DFT results

Calculations on Y8As4PSe3 (R-3m) with hybrid DFT (HSE06) yield an average DOS within approximately ±0.4 eV of the Fermi level of 0.254 states/eV per atom. Calculations on a (1 0 0) slab of Mg5Sc3 (I4/mmm) (12.6-Å-thick slab) with DFT-LDA yield a WF of 3.21 eV. With r2SCAN+SOC, we obtain for a (11-20) slab of VNiGa (P63/mmc) (8.2-Å-thick slab) (remark: doubtful: it includes the strain energy of another functional's geometry) a specific surface energy of 1.92 J/m2. With DFT-LDA, we obtain for a (1 0 0) slab of RuIr5 (Cmmm) (7.6-Å-thick slab) an average DOS within approximately ±0.2 eV of the Fermi level of 1.380 states/eV per atom. Calculations on a (1 0 0) slab of CoPtCu (I4mm) (10.6-Å-thick slab) with DFT (PBEsol) yield a magnetic moment of 0.70 μB/atom. With r2SCAN-L, we obtain for Co2Ni2InSnSb2 (Pmm2) an average DOS within approximately ±0.4 eV of the Fermi level of 0.738 states/eV per atom. With SCAN, we obtain for hexagonal ZrO a calculated energy gap of 0.00 eV. Calculations on a neutral Zn vacancy in Y3Zn2Ga (P-3m1) (36-atom cell, from the pure elements) with DFT (PBEsol) yield an E_form of 1.33 eV. Calculations on KNaPdS2 (Cmc21) with DFT (r2SCAN) yield an atomic volume of 22.3 Å³/atom. With hybrid DFT (HSE06), we obtain for a neutral vacant La site (Va_{La}) (15-fold site) in La3Pd (Cmcm) (24 atoms/cell) an average DOS within approximately ±0.4 eV of the Fermi level of 1.092 states/eV per atom. Calculations on the (110) surface of Rh2NiAl3 (P4/mmm) (8.4 Å film) with HISS yield a WF of 4.83 eV. With DFT (PBEsol), we obtain for the (100) surface of IrIn2 (I4/mcm) (12.8 Å film) a WF of 4.10 eV.